{"compound": "substitutional In atom in the top layer of W(110)", "method": "rev-vdW-DF2", "z(In) − z(top atoms of clean surface) [Å]": 0.72, "off-site displacement of In [Å]": 0.72, "minimum In–W interatomic distance [Å]": 2.91, "net charge on indium (Bader partitioning) [e]": -0.02, "maximum host-atom displacement Δr_max [Å]": 0.08}
{"compound": "In in place of one Cu atom 1.8 Å below the Cu(100) surface", "method": "rev-vdW-DF2", "z(In) − z(top atoms of clean surface) [Å]": -1.65, "off-site displacement of In [Å]": 0.10, "minimum In–Cu interatomic distance [Å]": 2.61, "net charge on indium (Bader partitioning) [e]": 0.40, "maximum host-atom displacement Δr_max [Å]": 0.20}
{"compound": "Al/Sc-terminated Al3Sc(111) with one Sc atom 2.6 Å below the surface replaced by In", "system": "In relaxes off the site", "method": "rev-vdW-DF2", "z(In) − z(top atoms of clean surface) [Å]": -1.77, "off-site displacement of In [Å]": 0.81, "minimum In–Al interatomic distance [Å]": 2.86, "net charge on indium (Bader partitioning) [e]": -0.42, "maximum host-atom displacement Δr_max [Å]": 0.51}
{"compound": "substitutional In at the Al site 2.1 Å below the Al/Ni-terminated NiAl(110) surface", "method": "rev-vdW-DF2", "z(In) − z(top atoms of clean surface) [Å]": -2.08, "off-site displacement of In [Å]": 0.04, "minimum In–Ni interatomic distance [Å]": 2.54, "minimum In–Al interatomic distance [Å]": 2.91, "net charge on indium (Bader partitioning) [e]": 0.20, "maximum host-atom displacement Δr_max [Å]": 0.17}
{"compound": "In in place of one Si atom in the top plane of the Si-terminated NbSi2(10-12) surface", "method": "rev-vdW-DF2", "z(In) − z(top atoms of clean surface) [Å]": 0.59, "off-site displacement of In [Å]": 0.61, "minimum In–Si interatomic distance [Å]": 2.89, "minimum In–Nb interatomic distance [Å]": 2.93, "net charge on indium (Bader partitioning) [e]": 0.02, "maximum host-atom displacement Δr_max [Å]": 0.08}
{"compound": "In in place of one Si atom in the top plane of the Si-terminated MnP-type RhSi(011) surface", "system": "axes b < a < c", "method": "rev-vdW-DF2", "z(In) − z(top atoms of clean surface) [Å]": 0.64, "off-site displacement of In [Å]": 0.64, "minimum In–Rh interatomic distance [Å]": 2.69, "minimum In–Si interatomic distance [Å]": 2.86, "net charge on indium (Bader partitioning) [e]": 0.49, "maximum host-atom displacement Δr_max [Å]": 0.14}